First-principles data

With r2SCAN+rVV10, we obtain for the reaction OH(surface) + 1/2 Cl2(g) → Cl(surface) + 1/2 O2(g) + 1/2 H2(g) on α-quartz SiO2(10-10) with 7.6 vicinal silanols per nm², after replacing 0.8 OH per nm² by Cl (cell area 1.31 nm²) (remark: not checked against measurements) a coverage-averaged reaction energy, 0 → this coverage of 2.04 eV.